Calculated properties

Formula & Space group & System & Functional & Result \\
\hline
MgZn$_{6}$Te$_{7}$ & #160 & Va$_{Zn}$ (q = 0) center (site 5 of 6), 42 atoms/cell & GGA-PBEsol & calculated occupied-unoccupied gap 0.000 eV \\
CaAl$_{2}$O$_{4}$ & #11 & Pt$_{Al}$ center (site 2 of 2), 6.25% Pt substitution & CAM-B3LYP & calculated occupied-unoccupied gap 6.013 eV; net spin magnetization integrated over the cell 1 μB; largest single-site spin moment (m$_{max}$) 0.631 μB \\